Crystal	Space group	System	Functional	Remark	Result
gaseous SbCl3(NH3)	-	name: amminetrichloroantimony	CCSD(T)//ωB97X-D3(BJ)	not checked against measurements	VIE 9.75 eV; IP_ad 9.11 eV; EA (adiabatic, anion made up of loosely associated fragments) 1.62 eV; VDE (anion optimizes to a loose complex of fragments) 3.77 eV
Ru	P63/mmc	B_{i} migration	r2SCAN+rVV10 on rescaled r2SCAN geometries	the same calculation in r2SCAN missed its lab check on diffusivities	migration barrier for 3D diffusion without ZPE correction 2.04 eV; activation energy for three-dimensional migration including r2SCAN zero-point energy 1.99 eV